First-principles data

MACE-MPA-0 (machine-learned potential) run on Al9WTa2 [Fmmm, orthorhombic] finished: GH = 104.1 GPa, VRH Young's modulus = 257.1 GPa, Hill-averaged Poisson ratio = 0.235, longitudinal acoustic velocity (polycrystalline average) = 6.415 km/s, polycrystalline transverse sound velocity = 3.778 km/s, θD from elastic constants = 505.9 K
DFT-PBEsol run on Ba3PdO4 [I4/mmm] finished: GH = 32.97 GPa, VRH Young's modulus = 88.17 GPa, c11 = 206.5 GPa, c12 = 117.8 GPa, c13 = 31.16 GPa
PET-OMAD-S (machine-learned potential) run on BeHg4SeTe4 [R3m, rhombohedral] finished: GH = 13.22 GPa, VRH Young's modulus = 36.10 GPa, c11 = 62.05 GPa, c12 = 33.15 GPa, c13 = 32.66 GPa, c33 = 82.64 GPa
DFT (LDA) run on CuLiNaPS4 [I-4, tetragonal] finished: GH = 15.83 GPa, VRH Young's modulus = 42.75 GPa, c11 = 81.10 GPa, c12 = 42.31 GPa, c13 = 42.16 GPa, c33 = 44.31 GPa
PET-MAD-S 1.6 (machine-learned potential) run on V5Nb [P-3m1, trigonal] finished: GH = 25.21 GPa, VRH Young's modulus = 71.16 GPa, c11 = 165.6 GPa, c12 = 118.6 GPa, c13 = 120.1 GPa, c33 = 157.5 GPa
DFT-PBEsol run on Hg3STe2 [Cc, monoclinic] finished: GH = 14.29 GPa, VRH Young's modulus = 38.89 GPa, largest normal-mode wavenumber at the simulation cell's Brillouin-zone center = 246.3 1/cm, Hill-averaged Poisson ratio = 0.361, longitudinal acoustic velocity (polycrystalline average) = 2.885 km/s, polycrystalline transverse sound velocity = 1.345 km/s
GFN1-xTB (tight binding) run on AuAl3P4 [P3m1] finished: GH = 23.68 GPa, VRH Young's modulus = 64.15 GPa, c11 = 102.2 GPa, c12 = 57.06 GPa, c13 = 51.97 GPa, c33 = 140.9 GPa
PET-MAD-S 1.6 (machine-learned potential) run on SnBa2F8 [C2/m, monoclinic] finished: GH = 13.70 GPa, VRH Young's modulus = 37.62 GPa, largest normal-mode wavenumber at the simulation cell's Brillouin-zone center = 593.2 1/cm, Hill-averaged Poisson ratio = 0.372, longitudinal acoustic velocity (polycrystalline average) = 3.883 km/s, polycrystalline transverse sound velocity = 1.750 km/s
MACE-MPA-0 (machine-learned potential) run on Al7N2P4As [R3m] finished: GH = 37.36 GPa, VRH Young's modulus = 99.48 GPa, c11 = 142.4 GPa, c12 = 72.02 GPa, c13 = 64.98 GPa, c33 = 204.4 GPa
PET-OMat-S (machine-learned potential) run on Hg7S3SeTe3 [R3m, rhombohedral] finished: GH = 14.22 GPa, VRH Young's modulus = 38.04 GPa, c11 = 61.85 GPa, c12 = 27.28 GPa, c13 = 25.85 GPa, c33 = 68.63 GPa
EAM (force field) run on NiPt2Ta [I4/mmm, tetragonal] (remark: doubtful: it relaxed to a cell whose proportions differ from the given one's by over 8%) finished: GH = 49.92 GPa, VRH Young's modulus = 138.9 GPa, c11 = 256.8 GPa, c12 = 226.4 GPa, c13 = 187.3 GPa, c33 = 227.5 GPa
PET-OMAD-S (machine-learned potential) run on IrTi5 [P4/mmm, tetragonal] finished: GH = 44.34 GPa, VRH Young's modulus = 118.7 GPa, c11 = 176.2 GPa, c12 = 103.7 GPa, c13 = 102.0 GPa, c33 = 142.9 GPa